Simulation summary

1. Ti2Mo2CN in I-4m2, P atom occupying a N lattice site, 1 out of 5: DFT (PBEsol) lattice constant a 4.261 Å, lattice constant c 8.499 Å, mean distance from the doped site to its 6 nearest neighbours 2.302 Å, change in volume per atom 3.907 %